## NiAg2Cu5 (Pmmm)
PET-OMat-S (machine-learned potential) results
volume: 13.2 Å³ per atom

## AgCu2LaBi2 (P-3m1)
MACE-MPA-0 (machine-learned potential) results
volume: 22.9 Å³ per atom

## Ba3HfMn2O9 (P3m1)
HSE06 hybrid DFT results
volume: 12.5 Å³ per atom

## Hg2Zn5S5Se2 (R3m), +0.8% biaxial strain in the (0001) plane
Stillinger-Weber (force field) results
volume: 22.3 Å³ per atom